ditantalum nitride (No. 164), freestanding NW (wire axis ∥ [0001], D = 1.02 nm), wire stoichiometry Ta20N10, 30 atoms in the 1D unit cell
functional: PBEsol on rescaled r²SCAN geometries
remark: not checked against measurements
energy per atom relative to the bulk crystal at 0 K: 1.045 eV atom⁻¹
effective surface energy γ_eff at 0 K (excess energy per nominal area): 3.22 J/m2

reaction SiH3CH3* → SiH2CH3* + H* on Si-terminated CoSi2(111) precovered with 2.7 Me-amd per nm², 1.49 nm² cell, Me-amd: N,N'-dimethylacetamidinate
functional: optB88-vdW//rev-vdW-DF2
remark: the same calculation in rev-vdW-DF2 missed its lab check on clean surfaces' barriers; the layer rearranges into a lower form than its reference; the layer has a lower arrangement that the search missed; counts from the reactant's rearranged layer; the top may be too high, as its layer is in a higher form than the reactant's
forward barrier Ea,fwd, referenced to the adsorbed reactant: 1.12 eV

amorphous phase of In-Ga-Zn-O with 3:1:2 cation stoichiometry, O atom (bonded to 2 In and 1 Zn; 2.80 Å from the defect) at an O vacancy holding one H (charge -1; as H on metal; the missing O was bonded to 1 In and 3 Zn; nearest metals Zn at 1.7 Å, Zn at 1.9 Å, In at 2.0 Å, Zn at 2.1 Å and Zn at 3.3 Å)
functional: LAK on r²SCAN geometries
remark: such values missed their lab check; a learned potential made the glass; it may ionize in a larger cell; metals trap two of the electrons, and in HSE06 such forms are almost never as stable as charge +1
nuclear quadrupole coupling constant C_Q of ¹⁷O: 4.70 MHz

aluminum nitride (No. 186), Na_i at the core of the mixed threading dislocation with b = 1/3⟨11-23⟩, slip vector 1/3⟨11-23⟩, slip plane (1-100), line sense [0001], minimum-energy core found, single defect in a cell 10.0 Å long along the line
functional: DFT-r2SCAN
remark: this method missed its lab check in Si; the core shifts or is rebuilt, so it depends on the defects' spacing; may not be converged with the cell's size
binding energy to the dislocation in charge state +1 (positive = attractive): 3.72 eV
binding energy to the dislocation in charge state -1 (positive = attractive): 8.33 eV

non-crystalline In-Ga oxide of metal composition In:Ga = 2:1, In atom (bonded to 6 O; 3.44 Å from the defect) at interstitial H (charge +1; as a hydroxyl; nearest metals In at 2.5 Å, In at 2.6 Å, Ga at 2.6 Å, In at 3.0 Å and In at 3.3 Å)
functional: DFT-r2SCAN
remark: such values missed their lab check, which had only other elements; a learned potential made the glass
C_Q (e²qQ/h) of ¹¹⁵In: -387 MHz
asymmetry parameter of the nuclear quadrupole interaction: 0.42

anatase titanium dioxide, magnesium-on-titanium substitution neighboring a nitrogen-on-oxygen substitution, charge 0, spin 1/2, about Cs symmetry, nucleus: Ti with 5 O at 1.85 to 2.11 Å and 1 N at 1.95 Å, 1.95 Å from the atom with the most spin
functional: DFT-HSE06
net p-electron spin within the atom's projector augmented-wave sphere: -0.002 electrons
atomic d spin population ρd (PAW sphere): -0.024 electrons

dangling bond on a Si atom back-bonded to three Si atoms, with S added, near the interface between HfO2 and Si(001), 0.6 Å into the silicon from its upper (001) interface with HfO2 (interface 1)
functional: DFT-HSE06
remark: one site in one model; the site was built around H, so may be tight; a lower structure may be missing; the passivant also bonds to other atoms; the defect moves or rebonds away from this site; not checked against measurements
passivation reaction energy (negative if exothermic) exchanging atoms with orthorhombic S8 (Fermi level at mid-gap of Si): -1.05 eV
passivation reaction energy (negative if exothermic) from H2S, releasing H2, Fermi level at mid-gap of Si: -0.62 eV

ruthenium monosilicide (No. 221), yttrium-on-ruthenium substitution, element-rich limits at μi = μi(pure element) or where a vacancy formation energy reaches zero, other compounds neglected
functional: DFT-r2SCAN
remark: not checked against measurements; may not be converged with the cell's size
Y impurity formation energy in the Ru-rich limit, referenced to bulk Y: 3.06 eV
Y impurity formation energy in the Si-rich limit, referenced to bulk Y: 2.79 eV

gaseous Cu(NH2)(acac), name: (acetylacetonato)(amido)copper
functional: G0W0@ωB97X-D3(BJ)//ωB97X-D3(BJ)
remark: not checked against measurements
BE of occupied level 25 (levels counted from the highest, degeneracies grouped): 14.2 eV
BE of occupied level 26 (levels counted from the highest, degeneracies grouped): 14.2 eV
BE of occupied level 27 (levels counted from the highest, degeneracies grouped): 14.3 eV
BE of occupied level 28 (levels counted from the highest, degeneracies grouped): 14.6 eV
BE of occupied level 29 (levels counted from the highest, degeneracies grouped): 15.0 eV
BE of occupied level 30 (levels counted from the highest, degeneracies grouped): 15.3 eV

amorphous Al2O3 on an amorphous InGaZnO4 substrate, O atom (bonded to 1 H at 1.00 Å and 3 Ga at 1.95 to 2.12 Å; bonded to the added H; 4.1 Å into the amorphous InGaZnO4 from the interface) at N on O's site with added H (charge +6; 3.7 Å into the amorphous InGaZnO4 from the interface) in a stack
functional: r²SCAN ΔSCF on HSE06 geometries
remark: atoms' shifts narrowly missed their lab check; one small model of the interface; includes a wider rearrangement of the stack; an unsure alignment; atoms move off their sites
ΔBE(O 1s) vs. the interior mean of defect-free amorphous InGaZnO4: 3.47 eV

product complex of the gas-phase protolysis Cu(P(CH3)3)Cp + N2H4 → Cu(P(CH3)3)(NH2NH) + CpH, singlet spin state
functional: ωB97X-D3(BJ)
H–C distance (bond formed in the reaction): 1.10 Å
hydrogen-carbon bond order from Mayer analysis for the bond that the reaction forms: 0.91

B1 magnesium oxide, titanium-on-magnesium substitution neighboring hydrogen in an interstitial position, charge 0, spin 1/2, about Cs symmetry, nucleus: O with 5 Mg at 2.11 to 2.14 Å and 1 Ti at 2.15 Å, 2.15 Å from the atom with the most spin, mean of 2 alike
functional: r²SCAN on HSE06 geometries
remark: in a test radical the isotropic part was over 25% off the all-electron value
¹⁷O A_iso: -0.13 MHz
¹⁷O dipolar hyperfine coupling T (A∥ = a_iso + 2T): -1.64 MHz

amorphous phase of In-Ga-Zn-O with 1:1:4 cation stoichiometry, O atom (bonded to 1 Ga and 3 Zn; 3.98 Å from the defect) at interstitial H (charge -1; as a hydroxyl; nearest metals Ga at 2.4 Å, Ga at 2.6 Å, Ga at 2.6 Å, Zn at 2.7 Å and Zn at 2.8 Å)
functional: HSE06 on r²SCAN geometries
remark: such values missed their lab check; a learned potential made the glass; it may ionize in a larger cell; metals trap two of the electrons, and in HSE06 such forms are almost never as stable as charge +1; includes a lasting rearrangement of the glass
nuclear quadrupole coupling constant C_Q of ¹⁷O: 2.42 MHz

wurtzite ZnO (P63mc), Ag on Zn's site next to N on O's site, charge -1, spin 1/2, about C3v symmetry, nucleus: Ag with 1 N at 2.14 Å and 3 O at 2.25 to 2.26 Å, part of the defect, 2.14 Å from the atom with the most spin
functional: r²SCAN on HSE06 geometries
remark: transition-metal guests' couplings missed their lab check; the orbital term is left out, and may be large
isotropic hyperfine coupling constant of ¹⁰⁷Ag: -20.8 MHz
axial component b of the ¹⁰⁷Ag hyperfine tensor (A∥ = A_iso + 2b): -25.2 MHz

non-crystalline Ga-Zn oxide of metal composition Ga:Zn = 1:1, O atom (bonded to 1 Ga and 3 Zn; 3.82 Å from the defect) at an O vacancy holding one H (charge -1; as H on metal; the missing O was bonded to 2 Ga and 1 Zn; nearest metals Zn at 1.7 Å, Ga at 1.7 Å, Ga at 2.1 Å, Zn at 3.4 Å and Ga at 3.5 Å)
functional: LAK on r²SCAN geometries
remark: such values missed their lab check; a learned potential made the glass; metals trap two of the electrons
nuclear quadrupole coupling constant C_Q of ¹⁷O: 3.37 MHz

SiO2(101) surface (α-cristobalite) bearing 4.9 OH/nm² as single silanols, reaction O-Ni(C5H5)* + N2H4 → O-Ni(NHNH2)* + CpH (co-reactant's ligand exchange; following O-H* + NiCp2 → O-Ni(C5H5)* + CpH; the grafted Ni is bonded to one O of the surface), slab model with a 1.63 nm² lateral cell
functional: r²SCAN+rVV10
remark: not checked against measurements
adsorption energy before reaction (negative if bound): -1.26 eV
energy of the separated products relative to the separated reactants: 0.51 eV
reaction energy from separated reactants to adsorbed products, before desorption: 0.25 eV
desorption energy E_des (gaseous product): 0.26 eV

h-boron nitride, carbon-on-boron substitution neighboring the nitrogen vacancy, at the measured lattice, charge +1, spin 1/2, about C2v symmetry, nucleus: B with 3 N at 1.44 to 1.50 Å, 2.45 Å from the atom with the most spin, mean of 2 alike
functional: r²SCAN on HSE06 geometries
remark: in a test radical the isotropic part was over 25% off the all-electron value
a_iso(¹¹B): 7.38 MHz
axial part b of the boron-11 hyperfine tensor (where A∥ = a + 2b): 1.75 MHz

shorted parallel-plate capacitor made of (0001)-oriented WZ Al0.67Sc0.33N and (111)-oriented, titanium-terminated TiN electrodes, 8 cation planes thick, ordered alloy with zigzag chains of the rarer cation, rock-salt TiN strained to fit the film, abrupt single-domain model, polarized from bottom to top, with one N vacancy in the layer of cation plane 3 from the bottom, one per 55 Å², neutral cell, planes counted from the interface that the polarization points away from
functional: r²SCAN+rVV10
remark: not checked against measurements; the electrode is strained by up to 5.6%
DOS(EF) of cation plane 7: 0.0055 per eV per cation
DOS(EF) of cation plane 8: 0.019 per eV per cation

Si3Ge (space group P-4m2) in which In replaces 0.521% of the Si atoms (1.9×10²⁰ cm⁻³), ordered alloy, charge-neutral dopants repeated periodically, Si_2Ge_2-coordinated site, cell at the pristine-host r2SCAN lattice, site symmetry mm2 (C2v), spin-orbit omitted
functional: DFT-r2SCAN
remark: not checked against measurements; another form is close in energy, and other methods may prefer it; the Fermi level is uncertain
depth of the Fermi level below the VBM: 0.093 eV
distance of the Fermi level below the bottom of the conduction band: 0.586 eV

AlI3* dissociation to AlI2* + I* on the Al/Sc termination of Al3Sc(111), Cp-precovered at 3.0 nm⁻², slab area 2.03 × 10⁻¹⁴ cm² per cell
functional: optB88-vdW//rev-vdW-DF2
remark: the same calculation in rev-vdW-DF2 missed its lab check on clean surfaces' barriers; may include a further rebuilding of the surface; any barrier to entering the layer is left out
TS energy vs. gas-phase reactant: -0.76 eV

O-doped AlAs (F-43m, 3.4×10²⁰ cm⁻³, 1.56% of As sites substituted), neutral dopant in a 3m configuration, repeated periodically, cell clamped at the dopant-free r2SCAN lattice, SO coupling ignored
functional: DFT-r2SCAN
remark: not checked against measurements; other states lie between the host-like edges
calculated Eg(doped) − Eg(undoped), taken between host-like band edges: 0.043 eV

pre-reaction complex of the gas-phase protolysis RuF5 + HBr → RuBrF4 + HF, spin quartet
functional: ωB97M-V//ωB97X-D3(BJ)
remark: not checked against measurements
H − H(separated reactants) at 298 K: -75.4 kJ/mol

the reaction SiH2N(CH3)2* → SiHN(CH3)2* + H* on Si/Ti-terminated Ti5Si3(0001)
functional: rev-vdW-DF2
remark: this method missed its lab check; the program warned about an electronic state
forward barrier Ea,fwd, referenced to the adsorbed reactant: 0.41 eV

amorphous In-Ga-Zn oxide (In:Ga:Zn = 1:4:1), O atom (bonded to 1 In, 1 Ga and 1 Zn at 1.83 to 2.08 Å), defect-free, quenched sample 8
functional: r²SCAN with semicore states
remark: such values missed their lab check; a learned potential made the glass
nuclear quadrupole coupling constant C_Q of ¹⁷O: 5.65 MHz

bixbyite indium(III) oxide (No. 206), zirconium-on-indium substitution neighboring a native oxygen interstitial, charge 0, spin 1/2, on the In site with 6 O at a mean 2.19 Å, about C1 symmetry, nucleus: In with 6 O at 2.13 to 2.27 Å, 3.11 Å from the atom with the most spin
functional: r²SCAN on HSE06 geometries
remark: this charge is never the stable one; the isotropic part lacks core polarization
Fermi contact hyperfine parameter a of ¹¹⁵In: -50.0 MHz
anisotropic ¹¹⁵In hyperfine interaction constant b (A∥ = a + 2b): -1.35 MHz

beta-gallium(III) oxide (No. 12), lithium-on-gallium substitution neighboring a sulfur-on-oxygen substitution, charge +1, spin 1/2, on the Ga site with 4 O at a mean 1.84 Å and the O site with 3 Ga at a mean 1.91 Å, about C1 symmetry, nucleus: Ga with 5 O at 1.93 to 2.07 Å and 1 S at 2.38 Å, 2.38 Å from the atom with the most spin
functional: DD-PBE0 on HSE06 geometries
remark: this charge is never the stable one
Voronoi spin population of the atom: -0.003 electrons

Ta2O5 (amorphous), one Kr atom
functional: r²SCAN+rVV10
remark: not checked against measurements; a learned potential made the glass; in some cells one of the path's saddles is unconfirmed, so the barrier may be too low, or the energy may include a settling of the glass
median percolation barrier for permeation through 5 glass cells, each measured from the free gas: 3.70 eV
gas permeation activation barrier with zero-point vibrational energy (free gas to the highest point on the easiest path through the amorphous matrix, median for 5 cells): 3.72 eV
median diffusion barrier over 5 cells (highest point on the lowest-barrier path through the glass, relative to the lowest-energy site): 3.23 eV
migration energy Em including zero-point energy (highest point of the easiest path across the glass, relative to the most stable site, 5-cell median): 3.24 eV

monoclinic zirconium dioxide, strontium-on-zirconium substitution, total magnetic moment 2 μB for q = +2 and 1 μB for q = +1, metastable configuration at q = +1
functional: DFT-HSE06
remark: the same atoms are lower as another defect; the host itself traps this carrier about as well
trap level Et − Ev (+2/+1): 0.40 eV
trap depth Ec − Et (+2/+1): 4.89 eV

non-crystalline In-Ga oxide of metal composition In:Ga = 3:1, O atom (of a hydroxyl; neighbours Ga at 2.08 Å (which has 6 O), In at 2.14 Å (5 O), Ga at 2.16 Å (5 O); H at 0.992 Å; 0.99 Å from the defect) at interstitial H (charge +1; as a hydroxyl; nearest metals In at 2.6 Å, Ga at 2.6 Å, Ga at 2.7 Å, In at 2.9 Å and In at 2.9 Å)
functional: LAK on r²SCAN geometries
remark: such values missed their lab check; a learned potential made the glass
nuclear quadrupole coupling constant C_Q of ¹⁷O: -5.11 MHz
asymmetry parameter of the nuclear quadrupole interaction: 0.39

Cl-modified Ge(100) (3.1 Cl atoms/nm² added to the clean p(2×2) buckled-dimer surface), recoil ejection of Cl from the surface, outermost Cl atom with 1 Cl-Ge bond to the surface, 4.041 eV recoil along the outward surface normal, 1.28 nm² cell, 0 K, single trajectory
functional: r²SCAN molecular dynamics
potential energy change at 13.14 fs: 0.97 eV
potential energy change at 25 fs: 1.83 eV
potential energy change at 42.73 fs: 2.61 eV
potential energy change at 65.66 fs: 3.09 eV
potential energy change at 92.35 fs: 3.33 eV

gas-phase ligand exchange Ni(dmap)2 + AlH3 → NiH(dmap) + AlH2(dmap), dmap: 1-dimethylamino-2-propoxide
functional: ωB97X-D3(BJ)
remark: spin-contaminated
activation entropy ΔS‡ at 298 K and 1 bar for the singlet pathway from isolated reactants: -162.0 J/(mol K)
vibrational zero-point component of Δ‡H on the singlet PES referenced to the separated reactants: 9.5 kJ/mol

breakdown of Al(CH3)3* into Al(CH3)2* and CH3* on an Mo(321) surface carrying a preadsorbed Br layer of 6.3 atoms per nm², slab area 1.11 × 10⁻¹⁴ cm² per cell
functional: harmonic transition-state theory on RPBE//rev-vdW-DF2
remark: an adsorbed state may be short-lived; may be too fast, as any rise to the separated fragments isn't counted; the reactant is unbound in this method, so this means little
decadic logarithm of the forward rate coefficient in s⁻¹ at 200 °C: 12.6
decadic logarithm of the forward rate coefficient in s⁻¹ at 300 °C: 12.7
decadic logarithm of the forward rate coefficient in s⁻¹ at 400 °C: 12.8